{"formula": "tetragonal Zr2N", "sg": "P4_2/mnm", "xc": "PET-MAD-S 1.6 (machine-learned potential)", "E_f [eV atom⁻¹]": -1.4}
{"formula": "monoclinic HfZrSi2", "sg": "P2_1/c", "case": "(010) slab, 13.8 Å film", "xc": "DFT (PBE)", "remark": "doubtful: it includes the strain energy of another functional's geometry", "surface energy γ [J m⁻²]": 2.5}
{"formula": "orthorhombic Ge2Si3", "sg": "Imm2", "case": "neutral vacant Ge site (VGe) (site 4 of 4), 30-atom cell", "xc": "DFT (PBE)", "calculated energy separation between the highest filled and lowest empty states [eV]": 0.000}
{"formula": "cubic PtInGa", "sg": "F-43m", "case": "(110) slab, 10.9 Å film", "xc": "DFT (PBEsol)", "near-Fermi-level density of states (DOS, window half-width ≈ 0.2 eV) [states/eV per atom]": 0.457}
{"formula": "trigonal Ga4TeSe3", "sg": "P3m1", "case": "neutral vacant Ga site (VGa) (site 1 of 4), 32-atom cell, from the pure elements", "xc": "r2SCAN+rVV10", "remark": "doubtful: it includes the strain energy of another functional's geometry", "formation energy [eV]": 3.0}
{"formula": "B2 KCl", "sg": "Pm-3m", "case": "(110) surface, 13.2 Å film", "xc": "r2SCAN meta-GGA", "surface energy γ [J m⁻²]": 0.2, "expt.": "KCl (Fm-3m): mean surface energy = 0.11 J/m² (298 K)"}
{"formula": "cubic Mg3MnO4", "sg": "Pm-3m", "case": "neutral H at an interstitial site (H_i), 32-atom cell", "xc": "DFT (PBEsol)", "maximum host-atom displacement Δr_max [Å]": 0.184}
{"formula": "WMoP2As2", "sg": "Cm", "case": "neutral As-on-W antisite, 36-atom cell", "xc": "r2SCAN+rVV10", "near-Fermi-level density of states (DOS, window half-width ≈ 0.4 eV) [states/eV per atom]": 0.235}